Simulation summary

amorphous Hf73Lu16Al11 oxynitride with 50% N by r2SCAN+rVV10 (remark: a learned potential made the glass) -> harmonic heat capacity (500 K) 0.301 J/(g K), harmonic heat capacity (600 K) 0.311 J/(g K)
melt-quenched amorphous Sb0.55Se0.32In0.13 by r2SCAN+rVV10 (remark: a learned potential made the glass) -> harmonic heat capacity (500 K) 0.230 J/(g K), harmonic heat capacity (600 K) 0.231 J/(g K)
melt-quenched amorphous Se0.43Ge0.38Ga0.19 by r2SCAN+rVV10 (remark: a learned potential made the glass) -> harmonic heat capacity (100 K) 0.225 J/(g K), harmonic heat capacity (150 K) 0.273 J/(g K), harmonic heat capacity (200 K) 0.297 J/(g K), harmonic heat capacity (250 K) 0.309 J/(g K), harmonic heat capacity (300 K) 0.316 J/(g K), harmonic heat capacity (400 K) 0.323 J/(g K)
amorphous Co63Ni21B16 by DFT (r2SCAN) (remark: a learned potential made the glass) -> harmonic heat capacity (500 K) 0.463 J/(g K), harmonic heat capacity (600 K) 0.470 J/(g K)
a-W0.74P0.18Pt0.08 by DFT (r2SCAN) (remark: a learned potential made the glass) -> harmonic heat capacity (500 K) 0.155 J/(g K), harmonic heat capacity (600 K) 0.156 J/(g K)
melt-quenched amorphous S0.81Sb0.19 by r2SCAN+rVV10 (remark: a learned potential made the glass) -> harmonic heat capacity (500 K) 0.487 J/(g K), harmonic heat capacity (600 K) 0.493 J/(g K)
melt-quenched amorphous Al0.39Hf0.37Zr0.24O1.8 by r2SCAN+rVV10 (remark: a learned potential made the glass) -> harmonic heat capacity (500 K) 0.480 J/(g K), harmonic heat capacity (600 K) 0.500 J/(g K)
melt-quenched amorphous Se0.46Te0.24Sb0.23Ge0.07 by r2SCAN+rVV10 (remark: a learned potential made the glass) -> harmonic heat capacity (500 K) 0.246 J/(g K), harmonic heat capacity (600 K) 0.247 J/(g K)